LDA run on Bi2O3 in P42/mcm finished: N(E) within ~0.2 eV of E_F = 0.086 states/eV per atom
HSE06@PBE run on ZrGe5N8 in R-3m finished: calculated direct band gap = 2.020 eV
PET-OMat-S (machine-learned potential) run on ReIrCu2N6 in R-3, at 12 GPa finished: cell volume per atom = 10.0 Å3/atom
PBEsol run on BCCo₄ in I422 finished: calculated VBM–CBM gap = 0.00 eV
vdW-DF2 run on NaScHf2O6 in Pmm2, at 4.5 GPa finished: cell volume per atom = 13.9 Å3/atom
vdW-DF-C09 run on ordered In₀.₂Ga₀.₈As₀.₂Sb₀.₈ in R3m finished: N(E) within ~0.2 eV of E_F = 0.047 states/eV per atom
LDA run on platinum(II) oxide in P4₂/mmc (remark: doubtful: it includes the strain energy of another functional's geometry) finished: enthalpy of formation = -0.49 eV/atom [experiment: formation enthalpy -71.2 kJ/mol (298 K)]
PBEsol run on Os2Si3 in Pbcn finished: maximum first-shell bond length around osmium = 3.045 angstrom